Computed values

[LDA on r2SCAN+rVV10 geometries] wurtzite AlN (0001) slab model (space group P63mc, 2 cation layers, no substrate), 2×2 slab, F⁻ on the positive side and H⁺ on the negative side, each at a coverage of 3 per 33 Å² (remark: not checked against measurements; sensitive to the arrangement of H): ΔE_vac (P+ surface minus P− surface) = 3.12 eV
[DFT (PBEsol)] wurtzite ZnO:Ce with 2.08% cation-site substitution and 2.08% of cation sites vacant for charge compensation, fully relaxed, single Zn46CeO48 SQS, single domain (remark: the same calculation in r2SCAN+rVV10 missed its lab check): piezoelectric charge coefficient (d33) = 11.5 pm/V, piezoelectric charge coefficient (d31) = -5.6 pm/V, piezoelectric charge coefficient (d15) = -12.1 pm/V, clamped-film piezoelectric coefficient d33,f along c = 6.20 pm/V